Simulation summary

At the CCSD(T)//PBE0-D3(BJ) level, the gas-phase reaction Ni(CO)2 → Ni(CO) + CO (remark: a large T1 diagnostic) shows a bond dissociation energy at 298 K (as an enthalpy) of 176.2 kJ mol⁻¹.